a-InGaZnO4 (low density, 5.24 g/cc), O atom (bonded to 2 In, 1 Ga and 1 Zn; 3.41 Å from the defect) at interstitial H (charge +1; as a hydroxyl; nearest metals Ga at 2.4 Å, Zn at 2.5 Å, In at 2.9 Å, Zn at 2.9 Å and Zn at 3.0 Å) | r²SCAN (remark: not checked against measurements; a learned potential made the glass; includes a lasting rearrangement of the glass; without the cell's charged background, about 0.2 eV higher per unit of positive charge; with the core hole its sign may differ) | ΔE_B(O 1s, initial state) with respect to the pristine-film O average 0.84 eV | initial-state chemical shift of the O 1s XPS binding energy from the same atom's defect-free value 0.23 eV